Computed values

La2Ir7 (P63/mmc) / r2SCAN meta-GGA / g(EF): 0.85 per eV per atom
Mg1 Rh4 Sn3 Y2 (P-4m2) / r2SCAN meta-GGA / g(EF): 0.56 per eV per atom
Pd3 Y1 Zn2 (P63/mmc) / r2SCAN meta-GGA / g(EF): 0.45 per eV per atom
Ti2 W1 Zn1 (Fm-3m) / r2SCAN meta-GGA / g(EF): 0.94 per eV per atom
PtCu2Ga2 (C2/m) / r2SCAN meta-GGA / g(EF): 0.26 per eV per atom
Ag1 Ba1 Mg1 Sn2 (I-4m2) / r2SCAN meta-GGA / g(EF): 0.25 per eV per atom
Ga2 Mg2 Sr1 (I4/mmm) / r2SCAN meta-GGA / g(EF): 0.42 per eV per atom
Bi2 Pt3 Sb2 (P21/c) / r2SCAN meta-GGA / g(EF): 0.40 per eV per atom
Ca8 Fe5 O24 W3 (P-1) / r2SCAN+U / g(EF): 0.11 per eV per atom
Cu5 Nb1 Pd6 (Cmmm) / r2SCAN meta-GGA / g(EF): 0.33 per eV per atom
N4 Ta1 Ti3 (Pm-3m) / r2SCAN meta-GGA / g(EF): 0.42 per eV per atom
Al2 Ca1 Y2 (P4/mbm) / r2SCAN meta-GGA / g(EF): 0.60 per eV per atom
Rh4 Sb3 Sr2 (Cmce) / r2SCAN meta-GGA / g(EF): 0.62 per eV per atom
Ga3 La3 Rh1 (C2/m) / r2SCAN meta-GGA / g(EF): 0.71 per eV per atom
Hf4 Ni1 Pt3 (Pm) / r2SCAN meta-GGA / g(EF): 0.64 per eV per atom
Ce3 Hf2 P6 Zr1 (C2/m) / r2SCAN meta-GGA / g(EF): 0.70 per eV per atom